- TaRhNi₂ in #119: DFT-PBEsol elastic modulus C13 209.8 GPa, elastic modulus C33 377.2 GPa, elastic modulus C44 126.3 GPa, direction-averaged ω_p 4.013 eV, in-plane Drude plasma frequency 4.029 eV, ω_p ∥ c 3.981 eV
- YZnPO in #166, applied [11̄00]–[112̄0] shear of +6.75%: PET-MAD-S 1.6+D3(BJ) (machine-learned potential) energy relative to the unstrained structure 13.37 meV atom⁻¹, shear stress component 3.966 GPa
- Sb₂AlP₂As in #164: SG4 formation enthalpy -0.04 eV/atom
- LaNiCuGa in #160: r2SCAN+rVV10 formation enthalpy -0.42 eV/atom
- SrCa₃Ge₄ in #8, +2% [100] uniaxial strain: DFT-r2SCAN (remark: without LO-TO splitting) top zone-centre optical mode 214 cm⁻¹
- Al3P2As in Pmn21: DFT-PBEsol (remark: without LO-TO splitting) top zone-centre optical mode 448 cm⁻¹
- Hf₂SnS₂Se₄ in #156, +3% biaxial (0001) strain at constant perpendicular cell length: optB88-vdW energy relative to the unstrained structure 19.74 meV atom⁻¹, average in-plane stress (tensile positive) 3.978 GPa
- Zn4SSeTe2 in P3m1: DFT-PBEsol minimum optical phonon frequency ω_min at the Γ point (imaginary modes negative) 34.44 cm⁻¹
- LiCaRuGa₃ in #160: DFT-HSE06 DOS within ~0.4 eV of E_F 0.401 states/eV per atom, excess enthalpy over a mechanical mixture of R3̄m Ca₂RuGa₃ and R3̄m Li₂RuGa₃ 2.834 meV atom⁻¹
- La₃Au₃Bi₂SbH₃ in #146: PET-OMAD-S (machine-learned potential) compression modulus 65 GPa
- SrCu2Se2 in I4/mmm: PBEsol+D3 formation enthalpy -0.83 eV/atom
- CsRbMg₃SiAs₄ in #3: DFT-PBEsol electron effective mass 0.21 mₑ
- InGa6P5As2 in R3m, -2.25% uniaxial strain along [11-20]: PET-OMat-S (machine-learned potential) minimum optical phonon frequency ω_min at the Γ point (imaginary modes negative) 32.26 cm⁻¹
- BaCu2SiS4 in I-42m, on the lattice of SrCu2SiS4: DFT-PBEsol (remark: doubtful) ε_∞ (isotropic average) 7.764, static refractive index n(0) averaged over directions 2.786
- cotunnite-type calcium fluoride: optB88-vdW minimum optical phonon frequency ω_min at the Γ point (imaginary modes negative) 82.60 cm⁻¹
- Li₂CdSiSe₄ in #82: DFT-PBEsol minimum optical phonon frequency ω_min at the Γ point (imaginary modes negative) 52.28 cm⁻¹, ε_∞ (isotropic average) 5.596, static refractive index n(0) averaged over directions 2.365, Δn (n_e − n_o) 0.083
- HfZrPb in #129, at the lattice parameters of HfZrSn: DFT-PBEsol DOS within ~0.2 eV of E_F 0.668 states/eV per atom
- LuMoO₄Br in #2, -0.8% [001] uniaxial strain: DFT-HSE06 minimum optical phonon frequency ω_min at the Γ point (imaginary modes negative) 49.02 cm⁻¹
- CuAl₆Ge₂ in #189: PET-OMAD-S (machine-learned potential) compression modulus 78 GPa
- Ta₄AlC₂As in #187: DFT-PBEsol volume 14.1 Å³/atom
- CsInZrF6 in C2: DFT-r2SCAN (remark: doubtful: it relaxed to a cell whose proportions differ from the given one's by over 8%) electron effective mass 1.32 mₑ
- Ga₃N₂P in #119: DFT-HSE06 theoretical lowest direct bandgap 0.865 eV
- Zn4S3Se in I4/mmm: r2SCAN+SOC formation enthalpy -0.63 eV/atom
- Pt₇Te in #225: DFT-HSE06 DOS within ~0.2 eV of E_F 0.995 states/eV per atom